First-principles data

Calculations on RuCo3 in Cmc21 with PBE yield an electronic density of states near the Fermi level (within about 0.2 eV) of 1.271 states/eV per atom, a DOS spin polarization near EF of -6.61 % and a largest atomic spin magnetic moment of 1.404 μ_B.
With r²SCAN, we obtain for rock-salt TiN in #225 (+3% biaxial strain in the (110) plane, other dimensions held) an electronic density of states near the Fermi level (within about 0.2 eV) of 0.447 states/eV per atom, a ⟨vF⟩ of 6.743 10⁵ m/s, an energy relative to the unstrained structure of 34.77 meV atom⁻¹ and an average in-plane stress (tensile positive) of 18.56 GPa.
Calculations on SrFeCdBi in #139 with r²SCAN yield an electronic density of states near the Fermi level (within about 0.2 eV) of 0.874 states/eV per atom and a largest atomic spin magnetic moment of 2.689 μ_B.
Calculations on Pd2GeSi in #99 (+0.75% shear strain between [110] and [001]) with revTPSS yield an electronic density of states near the Fermi level (within about 0.2 eV) of 0.251 states/eV per atom and a ⟨vF⟩ of 7.255 10⁵ m/s.
Calculations on Ta2NbW2C5 in #12 (+1.5% uniaxial strain along [001], other dimensions held) with r²SCAN yield an electronic density of states near the Fermi level (within about 0.2 eV) of 0.400 states/eV per atom, an energy relative to the unstrained structure of 4.096 meV atom⁻¹ and a uniaxial stress (+ tensile, − compressive) of 8.119 GPa.
With LDA, we obtain for a two-dimensional crystal of Re2SSe3 an electronic density of states near the Fermi level (within about 0.2 eV) of 0.231 states/eV per atom.
Calculations on Sn2GeSi in #25 (+1.5% biaxial strain in the (100) plane) with rSCAN yield an electronic density of states near the Fermi level (within about 0.2 eV) of 0.047 states/eV per atom.
Calculations on TiW2 in #69 with PBEsol yield an electronic density of states near the Fermi level (within about 0.2 eV) of 0.978 states/eV per atom and a ⟨vF⟩ of 4.627 10⁵ m/s.